Formula	Symmetry	Method	μ<sub>n</sub> (⊥ c, T = 300 K) [cm² V⁻¹ s⁻¹]	μ<sub>e</sub>,⊥(300 K) along the strain-plane normal [cm² V⁻¹ s⁻¹]
AlBP<sub>2</sub>	R3m	PBEsol on HSE06 bands + spin-orbit coupling	393.7	393.7